DFT results

a PtCd(001) slab (Pmma, No. 51) was studied in r2SCAN meta-GGA, where its surface formation energy equals 1.04 J m-2.
Within band alignment in G0W0 (on r²SCAN's bands), a LiZn2InSeS3(110) slab (Pmn2_1, No. 31) is found to have an ionisation energy of the most stable surface (G₀W₀) of 7.15 eV and a G0W0 electron affinity of 3.72 eV.
The (001) surface of LiBa24Sb6I29 (C2/m) was studied in r2SCAN meta-GGA, where its surface formation energy equals 0.10 J m-2.
NaAuSc6I12 (R-3, No. 148) was studied in r²SCAN+rVV10, where its total magnetic moment per atom equals 0.00 μB per atom.
Within RPBE, a Cu2SiSe3(010) slab (Cc, No. 9) is found to have an E_ads(H) from RPBE of -0.25 eV.
Be15In2Ge15N32 (P1) was studied in r²SCANh, where its calculated band-gap energy equals 4.25 eV.
LaP5O14 (P21/c) was studied in r2SCAN meta-GGA, where its shear modulus G equals 34 GPa and its Young's modulus (Y) equals 83 GPa.
Within r²SCAN+rVV10, K2NiF4-type Rb2MgF4 is found to have a total magnetic moment per atom of 0.00 μB per atom.